Simulation summary

DFT-HSE06 gives a substitutional C impurity at the Se site in NiY5Se4 (I4/m, no. 87) (1 out of 12) a density of states within about 0.4 eV of the Fermi level of 0.383 states/eV per atom.
optB86b-vdW gives a neutral Nb-site vacancy in PtNb2Si2 (P4/mbm, no. 127) (30 atoms/cell) a density of states within about 0.4 eV of the Fermi level of 0.510 states/eV per atom.
DFT-r2SCAN gives a neutral Cu-site vacancy in CuYbSb (P63/mmc, no. 194) (24 atoms/cell) (remark: doubtful) a density of states within about 0.4 eV of the Fermi level of 5.293 states/eV per atom.
DFT-HSE06 predicts that Sn7Ge3Si4 (Cm, no. 8) has a density of states within about 0.4 eV of the Fermi level of 0.097 states/eV per atom.